Calculated properties

When TiO2 [P3121] is calculated with rigid-ion Morse (force field), the bulk modulus is 82 GPa. In experiments on TiO2 (rutile, P42/mnm), the bulk modulus is 224 GPa.
When HfC (hafnium carbide) [Fm$\bar{3}$m] (on the lattice of NbC) is calculated with MACE-MPA-0 (machine-learned potential), the bulk modulus is 383 GPa. In experiments on unstrained HfC (Fm-3m), the bulk modulus is 241 GPa (298 K).
When Al5P3N2 [R3m] is calculated with PET-MAD-S 1.6 (machine-learned potential), the bulk modulus is 105 GPa.
We ran MACE-MPA-0 (machine-learned potential) on TaW$_2$Co$_2$ [I4/mmm] and found that its bulk modulus is 253 GPa.